MgRhCd in Cmcm, No. 63 by DFT-LDA => shear modulus 49 GPa, Young's modulus 128 GPa
Ca3MgSnTe5 in R3m, No. 160 by r2SCAN meta-GGA => shear modulus 26 GPa, Young's modulus 64 GPa
LaPaO4 in I4_1/amd, No. 141 by r2SCAN meta-GGA => shear modulus 56 GPa, Young's modulus 153 GPa
K2Sc6Se6S3 in P2/m, No. 10 by r2SCAN meta-GGA => shear modulus 37 GPa, Young's modulus 92 GPa
Co4(HPO2Cl)(H2PO2)3Cl4·4H2O in P1 by r2SCAN+U+rVV10 => shear modulus 9 GPa, Young's modulus 22 GPa
LuBO3 (lutetium borate) in Pnma, No. 62 by r2SCAN meta-GGA => shear modulus 65 GPa, Young's modulus 169 GPa
Cs2LiScAs2 in P-4m2, No. 115 by r2SCAN+rVV10 => shear modulus 17 GPa, Young's modulus 43 GPa
Pd5Tl3 in Pmma, No. 51 by r2SCAN meta-GGA => shear modulus 31 GPa, Young's modulus 85 GPa
CeBiHf6Si8O32 in Cm, No. 8 by r2SCAN meta-GGA => shear modulus 97 GPa, Young's modulus 253 GPa
PbCu6MnW8O32 in C2, No. 5 by r2SCAN+U => shear modulus 36 GPa, Young's modulus 99 GPa
CeZr2N4 in Cmcm, No. 63 by r2SCAN meta-GGA => shear modulus 111 GPa, Young's modulus 281 GPa
Ba7Ag8C32 in Pmmm, No. 47 by r2SCAN+rVV10 => shear modulus 53 GPa, Young's modulus 131 GPa
MgO2 in Pa-3 by r2SCAN+rVV10 => shear modulus 95 GPa, Young's modulus 234 GPa
Sr7Sn10As12 in P2/m, No. 10 by GGA-PBEsol => shear modulus 30 GPa, Young's modulus 75 GPa
YB3O6 in P21/c by r2SCAN+rVV10 => shear modulus 60 GPa, Young's modulus 158 GPa
AlTi4Ge2AsO16 in Cmmm, No. 65 by r2SCAN+rVV10 => shear modulus 134 GPa, Young's modulus 340 GPa
Ni3Ti5GeO15 in P2_1, No. 4 by r2SCAN+U => shear modulus 75 GPa, Young's modulus 199 GPa
LaAcN2 in R-3m, No. 166 by r2SCAN+rVV10 => shear modulus 67 GPa, Young's modulus 170 GPa
Co24Ni5 in I-43m, No. 217 by r2SCAN meta-GGA => shear modulus 61 GPa, Young's modulus 166 GPa
CaLa7Bi7TeO32 in P2, No. 3 by r2SCAN meta-GGA => shear modulus 52 GPa, Young's modulus 135 GPa
Pd4Al3Sn in P2_1, No. 4 by GGA-PBEsol => shear modulus 64 GPa, Young's modulus 168 GPa
Ta2C (tantalum hemicarbide) in Pbcn, No. 60 by r2SCAN meta-GGA => shear modulus 146 GPa, Young's modulus 373 GPa
stannite Cu2ZnSiTe4 by r2SCAN meta-GGA => shear modulus 28 GPa, Young's modulus 72 GPa
ZnSi4N4 in P2_1/c, No. 14 by r2SCAN meta-GGA => shear modulus 57 GPa, Young's modulus 140 GPa